Simulation summary

r2SCAN+rVV10//rev-vdW-DF2 run on atomic Ru adsorbed on Ru/Si-terminated CsCl-type RuSi(110) (remark: the same calculation in rev-vdW-DF2 missed its lab check) finished: ΔE_form vs. Ru(s) = 1.65 eV